DFT results

Calculations on Hf₅Fe₄Au (space group P4/mmm) with r²SCAN (remark: without LO-TO splitting) yield a highest-frequency Γ mode without LO–TO splitting of 253 cm^-1.
With r²SCAN, we obtain for Zr₄N₂O₅ (space group I4cm) (remark: without LO-TO splitting) a highest-frequency Γ mode without LO–TO splitting of 762 cm^-1.
Calculations on TiAu₆In (space group C2/m) with PET-OMAD-S (machine-learned potential) (remark: without LO-TO splitting) yield a highest-frequency Γ mode without LO–TO splitting of 199 cm^-1.
With MACE-MPA-0 (machine-learned potential), we obtain for Ta₂Ni₂Zn₃ (space group C2/m) (remark: without LO-TO splitting) a highest-frequency Γ mode without LO–TO splitting of 277 cm^-1.
Calculations on TiWMoSe₆ (space group P3m1) with GFN1-xTB (tight binding) (remark: doubtful: it relaxed to a cell whose proportions differ from the given one's by over 8%; without LO-TO splitting) yield a highest-frequency Γ mode without LO–TO splitting of 293 cm^-1.
Calculations on NbMn₂Fe (space group P4/mmm) with GGA-PBEsol (remark: without LO-TO splitting) yield a highest-frequency Γ mode without LO–TO splitting of 266 cm^-1.
With GGA-PBEsol, we obtain for PtAg6 (space group I4/mmm) (remark: without LO-TO splitting) a highest-frequency Γ mode without LO–TO splitting of 184 cm^-1.
Calculations on Nb₄ReMo (space group Cmmm) with PET-OMat-S (machine-learned potential) (remark: without LO-TO splitting) yield a highest-frequency Γ mode without LO–TO splitting of 244 cm^-1.
Calculations on PbCu₂O₂ (space group I4₁/amd) with PBEsol+U (remark: without LO-TO splitting) yield a highest-frequency Γ mode without LO–TO splitting of 595 cm^-1.
Calculations on CrFe₅Zn₂ (space group I4/mmm) with r²SCAN (remark: doubtful: it relaxed to a cell whose proportions differ from the given one's by over 8%; without LO-TO splitting) yield a highest-frequency Γ mode without LO–TO splitting of 293 cm^-1.
Calculations on Y₃Ru₂Zn₄ (space group C2/m) with PET-OMat-S (machine-learned potential) (remark: without LO-TO splitting) yield a highest-frequency Γ mode without LO–TO splitting of 203 cm^-1.
With MACE-MPA-0 (machine-learned potential), we obtain for BaFePtO₆ (space group P3̄1c) (remark: without LO-TO splitting) a highest-frequency Γ mode without LO–TO splitting of 574 cm^-1.